First-principles data

hydroxylated α-Al2O3(0001), with 15.3 bridging OH per nm², after replacing 5.1 OH per nm² by F, 1.37 nm² cell
functional: r2SCAN+rVV10
remark: from a provisional projection
average Al-O back-bond ICOHP before surface modification (bonds that stay intact, surface Al that receives 1 added F): -4.79 eV
back-bond strength as mean ICOHP after modification, intact Al–O bonds of surface Al bonded to 1 added F: -4.86 eV

β-Ga2O3(010) prehydroxylated to 5.8 terminal and 5.8 bridging OH per nm² and then modified by exchanging 2.9 OH per nm² for Br, surface unit cell of 1.37 nm²
functional: r2SCAN+rVV10
remark: from a provisional projection
average Ga-O back-bond ICOHP before surface modification (bonds that stay intact, surface Ga that receives 1 added Br): -4.82 eV
back-bond strength as mean ICOHP after modification, intact Ga–O bonds of surface Ga bonded to 1 added Br: -4.75 eV

hydroxylated monoclinic ZrO2(-111), with 4.5 bridging OH per nm², after replacing 1.5 OH per nm² by Cl, 1.33 nm² cell
functional: r2SCAN+rVV10
remark: from a provisional projection
average Zr-O back-bond ICOHP before surface modification (bonds that stay intact, surface Zr that receives 1 added Cl): -3.87 eV
back-bond strength as mean ICOHP after modification, intact Zr–O bonds of surface Zr bonded to 1 added Cl: -3.98 eV

hydroxylated monoclinic HfO2(-111) with terminal and bridging OH coverages of 2.3 and 2.3 per nm², in which 0.8 OH per nm² have been replaced by Br, surface unit cell of 1.31 nm²
functional: r2SCAN+rVV10
remark: from a provisional projection
average Hf-O back-bond ICOHP before surface modification (bonds that stay intact, surface Hf that receives 1 added Br): -4.13 eV
back-bond strength as mean ICOHP after modification, intact Hf–O bonds of surface Hf bonded to 1 added Br: -4.41 eV